- Pt in Fm-3m, no. 225, isolated 2.94 nm thick (100) slab, 15 atomic layers, 300 K, current along [011], by projection on atomic spheres: PBEsol percentage of ballistic conductance due to states more than 75% localized within 5 Å of the surface 4 %
- Os in P6_3/mmc, no. 194, isolated 3.01 nm thick (11-20) slab, 22 atomic layers, 300 K, current along [0001], by projection on atomic spheres: r2SCAN (remark: magnetic here, unlike the bulk, perhaps spuriously; functionals differ widely on its moments) percentage of ballistic conductance due to states more than 75% localized within 5 Å of the surface 5 %